Computed values

non-polar orthorhombic (Pbcn) Hf0.5Zr0.5O2, clamped to the polar phase's (101) plane at +3% biaxial strain, in its own lowest orientation, one quasi-random Hf16Zr16O64 cell by r2SCAN+rVV10 → effective coordination of Hf atoms 5.8, mean interatomic distance from Hf to its bonded neighbors 2.080 Å, effective coordination of Zr atoms 5.8, mean interatomic distance from Zr to its bonded neighbors 2.094 Å, effective coordination of O atoms 2.9, mean interatomic distance from O to its bonded neighbors 2.087 Å